| compound | functional | remark | harmonic lattice specific heat C_V at 100 K [kJ/(kg K)] | harmonic lattice specific heat C_V at 150 K [kJ/(kg K)] | harmonic lattice specific heat C_V at 200 K [kJ/(kg K)] | harmonic lattice specific heat C_V at 250 K [kJ/(kg K)] | harmonic lattice specific heat C_V at 300 K [kJ/(kg K)] | harmonic lattice specific heat C_V at 400 K [kJ/(kg K)] |
|---|---|---|---|---|---|---|---|---|
| non-crystalline Bi2O3-PbO-ZnO (molar ratio 46:35:19) | r2SCAN+rVV10 | a learned potential made the glass; the cells have voids | 0.135 | 0.174 | 0.201 | 0.220 | 0.233 | 0.248 |
| amorphous Al78Hf12Sr10 oxide | r2SCAN+rVV10 | a learned potential made the glass | 0.191 | 0.309 | 0.411 | 0.494 | 0.559 | 0.648 |